When the (001) surface plane of CsGa(SeO$_{4}$)$_{2}$ (space group C2/m) is calculated with band alignment in G0W0 (on r²SCAN's bands) (remark: about 3.0 eV more on a face of like energy), the ionisation potential of the most stable crystal face from one-shot GW is 7.21 eV and the one-shot GW electron affinity at the most stable facet is 0.74 eV.

When the (211) surface plane of CsCl-type thallium(I) chloride is calculated with band alignment in G0W0 (on r²SCAN's bands) (remark: about 0.9 eV less on a face of like energy; the crystal distorts in a learned potential), the ionisation potential of the most stable crystal face from one-shot GW is 6.94 eV and the one-shot GW electron affinity at the most stable facet is 3.29 eV.

We ran band alignment in G0W0 (on r²SCAN's bands) on the (21$\bar{3}$4) surface plane of Sc$_{3}$AlO$_{6}$ (space group R$\bar{3}$) and found that its ionisation potential of the most stable crystal face from one-shot GW is 7.60 eV and its one-shot GW electron affinity at the most stable facet is 0.31 eV.

When the (110) surface plane of CsCl-type cesium iodide (space group Pm$\bar{3}$m) is calculated with band alignment in G0W0 (on r²SCAN's bands), the ionisation potential of the most stable crystal face from one-shot GW is 7.06 eV and the one-shot GW electron affinity at the most stable facet is 0.73 eV. Experiment gives CsI (Pm-3m) an ionisation energy of 6.4 eV (photoemission threshold) and an electron affinity of 0.1 eV.

When the (11$\bar{2}$0) surface plane of β-silicon nitride is calculated with band alignment in G0W0 (on r²SCAN's bands), the ionisation potential of the most stable crystal face from one-shot GW is 7.42 eV and the electron affinity from one-shot GW is 0.67 eV. As measured, Si3N4 (amorphous) has an electron affinity of 2.1 eV.

When the (001) surface plane of Ge$_{11}$Se$_{20}$F$_{4}$ (space group P$\bar{4}$) is calculated with band alignment in G0W0 (on r²SCAN's bands), the ionisation potential of the most stable crystal face from one-shot GW is 8.26 eV and the electron affinity from one-shot GW is 5.33 eV.

When the (21$\bar{3}$4) surface plane of La$_{3}$ScO$_{6}$ (space group R$\bar{3}$) is calculated with G0W0@r²SCAN, with the vacuum from r²SCAN, the ionisation potential of the most stable crystal face from one-shot GW is 5.81 eV and the one-shot GW electron affinity at the most stable facet is -0.70 eV.

We ran band alignment in G0W0 (on r²SCAN's bands) on the (001) surface of Ag2Ga2SeS3 (space group C2) (remark: from the mean of two faces 0.4 eV apart) and found that its ionisation potential of the most stable crystal face from one-shot GW is 6.67 eV and its electron affinity from one-shot GW is 4.53 eV.

We ran band alignment in G0W0 (on r²SCAN's bands) on the (10$\bar{1}$4) surface plane of BaSi(BO$_{3}$)$_{2}$ (space group R$\bar{3}$) and found that its ionisation potential of the most stable crystal face from one-shot GW is 8.71 eV and its one-shot GW electron affinity at the most stable facet is 0.63 eV.

We ran band alignment in G0W0 (on r²SCAN's bands) on the (001) surface plane of rubidium perchlorate (space group P2$_{1}$/m) (remark: about 0.4 eV more on a face of like energy) and found that its ionisation potential of the most stable crystal face from one-shot GW is 9.72 eV and its one-shot GW electron affinity at the most stable facet is -0.30 eV.

We ran band alignment in G0W0 (on r²SCAN's bands) on the (100) surface of Cs6WO4TeF2 (space group F-43m) (remark: a learned potential puts a cut that couldn't be used 0.06 J/m² lower; the crystal distorts in a learned potential) and found that its ionisation potential of the most stable crystal face from one-shot GW is 3.63 eV and its electron affinity from one-shot GW is -0.29 eV.

When the (001) surface plane of KBa(NH)(NH$_{2}$) (space group P2$_{1}$/m) is calculated with band alignment in G0W0 (on r²SCAN's bands) (remark: the crystal distorts in a learned potential), the ionisation potential of the most stable crystal face from one-shot GW is 3.27 eV and the electron affinity from one-shot GW is 0.32 eV.

When the (0001) surface plane of Y$_{3}$O$_{3}$(OH)Se (space group R$\bar{3}$m) is calculated with band alignment in G0W0 (on r²SCAN's bands), the ionisation potential of the most stable crystal face from one-shot GW is 3.47 eV and the electron affinity from one-shot GW is -0.51 eV.

We ran band alignment in G0W0 (on r²SCAN's bands) on the (001) surface plane of Lu$_{2}$BiInS$_{6}$ (space group C2/m) and found that its ionisation potential of the most stable crystal face from one-shot GW is 7.50 eV and its electron affinity from one-shot GW is 4.65 eV.